Calculated properties

## clean tungsten (110) surface, MoCl5 adsorbed on a full inhibitor layer of C6H6 (bound by C6H6 → C6H5* + ½ H2; 2.7 per nm²), less one molecule per cell,, 1.48 nm² periodic slab model
r2SCAN+rVV10 results
shortest chlorine–tungsten distance, from the molecule to the surface: 2.51 Å
shortest molybdenum–tungsten distance, from the molecule to the surface: 2.53 Å
Mo height of the precursor above the pristine layer's top heavy atom: -0.2 Å
net Bader charge of the adsorbed molecule: -1.92 e